We ran harmonic transition-state theory on r2SCAN+rVV10//rev-vdW-DF2 on SiBr2I2* → SiBr2I* + I* on the Si-terminated Mo3Si(110) surface (remark: the same calculation in rev-vdW-DF2 missed its lab check on barriers; the barrier may be too low, as DFT didn't follow the whole path; the saddle is mainly another motion than the bond's breaking) and found that its log10 of the forward rate constant in s⁻¹ (200 °C) is 9.8, its log10 of the forward rate constant in s⁻¹ (300 °C) is 10.2, its log10 of the forward rate constant in s⁻¹ (400 °C) is 10.6, its log10 of the backward rate constant in s⁻¹ (300 °C, per site at unit coverages) is 5.7 and its log10 of the reaction probability per collision from the gas (300 °C) is 0.0.
When an In atom (neighbours O at 2.09, 2.11, 2.16, 2.20 and 2.25 Å; nearest metal In at 3.20 Å; 3.62 Å from the defect) at an O vacancy holding one H (charge 0; as H on metal; the missing O was bonded to 3 In; nearest metals In at 2.0 Å, In at 2.0 Å, In at 2.7 Å, In at 3.4 Å and In at 3.5 Å) in amorphous In-Zn mixed oxide with a molar In-to-Zn ratio of 2:1 is calculated with LAK on r2SCAN geometries (remark: a learned potential made the glass; it may ionize in a larger cell; this form is never the stable one in HSE06), the net s spin on the atom (in its PAW sphere) is 0.002 electrons, the net p spin on the atom (in its PAW sphere) is 0.001 electrons and the net d spin on the atom (in its PAW sphere) is 0.001 electrons.
When perovskite SrTiO3 with 1 La for Sr and 1 Al for Ti in 4 formula units (lowest arrangement found, (001) film clamped to the lattice of SrRuO3, space group P1) is calculated with r2SCAN+rVV10 (remark: not checked against measurements; for one orientation of the dopants), the effective coordination number of La is 10.9, the largest displacement of La from its ideal site is 0.10 Å, the mean bond length of Ti is 1.954 Å, the shortest bond of Ti is 1.913 Å, the effective coordination number of Ti is 6 and the largest displacement of Ti from its ideal site is 0.04 Å.
When the point defect Si_Ca in calcium monosilicide (CaSi) [Cmcm, #63] is calculated with RPBE + dilute-defect thermodynamics with r2SCAN vibrations (remark: not checked against measurements), the log10 of the equilibrium concentration per lattice site at 400 °C (stoichiometric crystal) is -13.1, the log10 of the equilibrium concentration per lattice site at 400 °C (0.2 at.% excess Ca) is -25.6 and the log10 of the equilibrium concentration per lattice site at 400 °C (0.2 at.% excess Si) is -2.7.
We ran ωB97M-V//ωB97X-D3(BJ) on Ge(NH2)4⁺ → NH2⁺ + Ge(NH2)3 (gas phase) (remark: not checked against measurements) and found that its dissociation energy at 0 K is 6.29 eV.
When the reaction SiH2CH3* → SiHCH3* + H* on Si-terminated MnP-type RhSi(011) (axes b < a < c) is calculated with optB88-vdW//rev-vdW-DF2 (remark: the same calculation in rev-vdW-DF2 missed its lab check), the activation barrier from the adsorbed reactant is 0.17 eV.
When the gas-phase reaction SiMe3(tBu) → SiMe3 + tBu is calculated with PBE0-D3(BJ), the Si-C distance to the leaving ligand in the reactant is 1.906 Å, the total Wiberg-Mayer bond order to the leaving ligand is 0.83, the relaxed force constant of the bond that breaks is 254 N/m, the Bader charge on the leaving ligand in the reactant is -0.69 e and the electronic dissociation energy to unrelaxed fragments is 374 kJ/mol.
When HfO2:Er (12.5 cat%) in the monoclinic P21/c phase with compensating V_O on 3.12% of sites (stress-free, one quasi-random Hf28Er4O62 cell) is calculated with r²SCAN (remark: not checked against measurements), the energy relative to the polar Pca21 phase is -36.3 meV per formula unit.
We ran DD-PBE0 on HSE06 geometries on Ge on N's site in beta-Si3N4 [P63/m] (charge 0, spin 1/2, on the N site with 3 Si at a mean 1.73 Å, about C3h symmetry, nucleus: Ge with 3 Si at 2.14 Å, part of the defect and with the most spin) (remark: this charge is never the stable one; the isotropic part lacks core polarization) and found that its isotropic ⁷³Ge hyperfine coupling a is -14.1 MHz and its axial ⁷³Ge hyperfine coupling b (A∥ = a + 2b) is -35.2 MHz.
We ran HSE on the point defect C_O in baddeleyite (zirconium(IV) oxide) (charge -1, spin 1/2, on the O site with 4 Zr at a mean 2.21 Å, about C1 symmetry, nucleus: O with 4 Zr at 2.14 to 2.28 Å, 2.68 Å from the atom with the most spin) (remark: this charge is never the stable one) and found that its isotropic ¹⁷O hyperfine coupling a is -6.13 MHz, its axial ¹⁷O hyperfine coupling b (A∥ = a + 2b) is -4.30 MHz, its quadrupole coupling eQVzz/h of ¹⁷O is -0.79 MHz, its field-gradient asymmetry η is 0.58, its net spin on the atom (in its Voronoi cell) is 0.024 electrons and its net s spin on the atom (in its PAW sphere) is 0.001 electrons.
When Ag adatom on Ag(111), ε_biax = −3% is calculated with transition-state theory on r2SCAN+rVV10 (remark: not checked against measurements; only a scale, as the barrier is under 3 kT), the rate per path of hopping in the easiest direction (25 °C) is 2.4e+11 s⁻¹, the rate per path of hopping in the easiest direction (100 °C) is 3.3e+11 s⁻¹, the rate per path of hopping in the easiest direction (250 °C) is 4.8e+11 s⁻¹ and the rate per path of hopping in the easiest direction (400 °C) is 6e+11 s⁻¹.
When the gas-phase reaction Rh(Me-amd)(CO)2 + H2 → RhH(CO)2 + HMe-amd (Me-amd: N,N'-dimethylacetamidinato) is calculated with transition-state theory on ωB97M(2)//PBE0-D3(BJ) (remark: not checked against measurements; the saddle lies below the separated products; a lower saddle may have been missed; oxidative addition wasn't searched), the log10 of the rate per molecule in s⁻¹ under 100 Pa of the co-reactant (200 °C) is -5.3, the log10 of the rate per molecule in s⁻¹ under 100 Pa of the co-reactant (300 °C) is -3.7 and the log10 of the rate per molecule in s⁻¹ under 100 Pa of the co-reactant (400 °C) is -2.6.
When the gas-phase dissociative ionization e⁻ + Ta(NH2)3 → Ta(NH2)2 + NH2⁺ + 2 e⁻ is calculated with r2SCAN-D4//ωB97X-D3(BJ) (remark: not checked against measurements), the thermochemical threshold energy at 0 K is 15.23 eV.
When an N atom (in C2H6N; bonded to 2 C, and to 2 Ga of the surface) of the adsorbed product of the step Hf(NMe2)4 → Hf(NMe2)3* + NMe2* on pristine GaN(10-10) (coverage 1.01 per nm²) is calculated with r2SCAN ΔSCF on r2SCAN+rVV10 geometries (remark: its lab check passed, but had no case like this; the product may have lower forms), the core-level N 1s binding energy (from the vacuum level of the adsorbate-free surface, calibrated to one measured line) is 403.33 eV, the core-level N 1s binding-energy shift (relative to the substrate's own line) is 1.54 eV, the initial-state part of the N 1s shift (relative to the substrate's own line) is 1.10 eV and the final-state (screening) part of the N 1s shift (relative to the substrate's own line) is 0.44 eV.
When the band of the C-C stretch of CH3 bonded to C (mixed with the N-C stretch of CH3 bonded to N; one mode per cell) at the reacting site after the step O-H* + Hf(NEtMe)4 → O-Hf(NEtMe)3* + HNEtMe on amorphous SiO2 with a surface OH density of 4.1 nm⁻² (1.5 nm² cell) is calculated with rev-vdW-DF2 (remark: one small patch, and a learned potential made the glass; the product may have lower forms), the mean length of the stretching bonds is 1.523 Å.
We ran r2SCAN+rVV10 on the reaction [C2H5O]* + HfCl4 → Cl* + [C2H5O]HfCl3 at a full inhibitor layer of ethanol (bound by EtOH → C2H5O* + ½ H2; 6.7 per nm²) on bare W(110) (1.48 nm² cell) (remark: not checked against measurements) and found that its reaction energy (from the separated reactants to the adsorbed products) is -1.06 eV.
When a hydroxyl's O at interstitial H (charge -1; with two electrons trapped on metals) in amorphous InGaZnO4 of low density (5.24 g/cm³) is calculated with r2SCAN ΔSCF (remark: a learned potential made the glass; without the cell's charged background, about 0.2 eV higher per unit of positive charge; some sites may ionize in a larger cell; some sites aren't minima in HSE06; most sites include a lasting rearrangement of the glass; most sites are probably less stable than at charge +1), the core-level O 1s binding-energy shift (relative to its element's mean in the defect-free film, mean over 32 sites) is 1.00 eV, the core-level O 1s binding-energy shift (relative to its element's mean in the defect-free film, lowest of 32 sites) is 0.05 eV, the core-level O 1s binding-energy shift (relative to its element's mean in the defect-free film, highest of 32 sites) is 1.74 eV, the core-level O 1s binding-energy shift (relative to its element's mean in the defect-free film, mean over the 3 sites where it's bonded to 1 Ga and 1 Zn) is 1.19 eV, the core-level O 1s binding-energy shift (relative to its element's mean in the defect-free film, mean over the 6 sites where it's bonded to 2 In and 1 Zn) is 1.32 eV and the core-level O 1s binding-energy shift (relative to its element's mean in the defect-free film, mean over the 3 sites where it's bonded to 3 In) is 1.19 eV.
We ran ωB97M-V//ωB97X-D3(BJ) on dissociative electron ionisation of an isolated GaH(OH2) molecule into Ga(OH2)⁺, atomic hydrogen and 2 outgoing electrons (remark: not checked against measurements) and found that its thermochemical threshold energy at 0 K is 7.94 eV.
When the gas-phase dissociative electron attachment e⁻ + YMeCl2 → YCl2 + CH3⁻ is calculated with PBE0-D3(BJ)//ωB97X-D3(BJ) (remark: not checked against measurements), the thermochemical threshold energy at 0 K is 2.89 eV.
We ran r²SCAN on polar o-ZrO2 co-doped on the cation sublattice with Y (3.12%) and Ta (3.12%) (stress-free, one quasi-random Zr30YTaO64 cell, uniform polarization reversal with the polar and spacer layers swapping roles) (remark: the same calculation in r2SCAN+rVV10 missed its lab check; another path to the same state is lower; real films switch at far lower fields) and found that its intrinsic coercive field from the path's steepest slope (forward) is 12.2 MV/cm and its intrinsic coercive field from the path's steepest slope (backward) is 12.2 MV/cm.
When the gas-phase dissociation HfCl4(NCMe)⁻ → HfCl4⁻ + MeCN (NCMe: acetonitrile) is calculated with ωB97M-V//ωB97X-D3(BJ) (remark: not checked against measurements), the dissociation energy at 0 K is 0.77 eV.
When gaseous IrOF2⁻ (triplet, anion of: difluorooxoiridium) is calculated with ωB97X-D3(BJ), the Ir-O distance is 1.717 Å, the Ir-F distance (center to ligand) is 1.943 Å, the F-Ir-F angle is 86 degrees and the F-Ir-O angle is 137 degrees.
When adsorbed CH3O on Ir(111) is calculated with optB88-vdW//rev-vdW-DF2 (remark: the same calculation in rev-vdW-DF2 missed its lab check), the formation energy (against CH4(g), H2O(g) and H2(g)) is 1.07 eV.
We ran r2SCAN ΔSCF on r2SCAN+rVV10 geometries on a C atom (in CH3; bonded to 3 H, and to 3 Ru of the surface) of reacted AlMe2(OiPr) (split into C4H10AlO (on Ru) and CH3 (on Ru)) on clean Ru(0001) (coverage 0.99 per nm²) (remark: its lab check passed, but had no case like this; other products may be lower) and found that its core-level C 1s binding energy (from the Fermi level, calibrated to one measured line) is 284.15 eV.
When CH3CC* → CH2CC* + H* on the Al-terminated Al3Ta(110) surface is calculated with harmonic transition-state theory on rev-vdW-DF2 (remark: this method missed its lab check on barriers), the log10 of the forward rate constant in s⁻¹ (200 °C) is -0.2, the log10 of the forward rate constant in s⁻¹ (300 °C) is 2.0, the log10 of the forward rate constant in s⁻¹ (400 °C) is 3.6 and the log10 of the backward rate constant in s⁻¹ (300 °C, per site at unit coverages) is 5.9.
We ran HSE06 + transition-state theory with a kT/h prefactor on a germanium dangling bond back-bonded to three germanium atoms near the interface of GeO2 with Ge(001) (1.5 Å into the Ge from interface 2, total charge +1, reaction: Ge-H + H on an anion → bare Ge + H2) (remark: one path at one site in one model; the reactants have a lower arrangement; not checked against measurements) and found that its log10 of the zero-point-corrected forward rate per second (at 125 °C) is -4.0 and its log10 of the zero-point-corrected forward rate per second (at 400 °C) is 3.1.
When lithium- and scandium-codoped wurtzite ZnO, with 25% and 25% of cation sites occupied, respectively (stress-free, one quasi-random Zn24Li12Sc12O48 cell, single domain) is calculated with r²SCAN (remark: the same calculation in r2SCAN+rVV10 missed its lab check), the piezoelectric constant d33,f of a clamped film (along c) is 27.28 pm/V.
We ran PBE0-D3(BJ) on r2SCAN+rVV10 geometries on one Xe atom in amorphous SiCN:H dielectric whose H atomic fraction is 21% (represented by Si46N32C26H28) (at one cell's lowest site, centred 2.22 Å from the nearest atom of the undisturbed glass, closest contact Xe to H 2.30 Å) (remark: not checked against measurements; the glass is a bond-switching model) and found that its solution energy (from the free gas, negative if bound) is 0.64 eV.
We ran r²SCAN on an Ga3≡N• dangling bond near the Si3N4/polar GaN interfaces (0.8 Å into the GaN from interface 2, the N face, (000-1), of GaN against Si3N4, total charge 0, reaction: N-H + H′2 → N-H′ + HH′) (remark: one path at one site in one model; an end point may not be fully relaxed; more than one step, with one saddle converged; not checked against measurements) and found that its reverse barrier is 0.79 eV.
We ran LAK on r2SCAN+rVV10 geometries on 2H-phase MoS2 (P63/mmc) with 12.5% substitution of Re for Mo (dopant density 2.3×10²¹ cm⁻³) (bulk layered crystal, periodic array of neutral dopants, at the undoped r2SCAN+rVV10 lattice, no spin-orbit coupling) (remark: the same calculation in HSE06 missed its lab check) and found that its optical effective mass along c (undoped host with as many electrons in rigid bands) is 1.21 m_e and its optical effective mass perpendicular to c (undoped host with as many electrons in rigid bands) is 0.729 m_e.
We ran r2SCAN + harmonic transition-state theory on a regular Hf-O bond near the interface of amorphous HfO2 on amorphous In2O3 (1.5 Å into the amorphous HfO2 from interface 2, total charge 0, reaction: Hf-O + H2O → Hf-OH + H-O) (remark: one path at one site in one model; the bonds that change differ from those named; only H's modes are counted, with one too many at the saddle; no tunnelling; not checked against measurements) and found that its kinetic isotope effect on the forward rate, hydrogen over deuterium (at 125 °C) is 0.9, its kinetic isotope effect on the forward rate, hydrogen over deuterium (at 400 °C) is 0.9, its kinetic isotope effect on the reverse rate, hydrogen over deuterium (at 125 °C) is 1.1 and its kinetic isotope effect on the reverse rate, hydrogen over deuterium (at 400 °C) is 1.1.
We ran r2SCAN-D4/SMD//B3LYP-D4 on peracetic acid (PAA) oxidation of the Si–Si bond of the Si model cluster Si(SiH3)(OH)F–SiH3 in aqueous solution (3 further explicit waters, etchant at 1 mol/L, multistep oxidation) (remark: this method missed its lab check; the change with temperature is unreliable) and found that its log10 of the Eyring rate per bond in s⁻¹ (80 °C, 1 mol/L of etchant) is 6.2.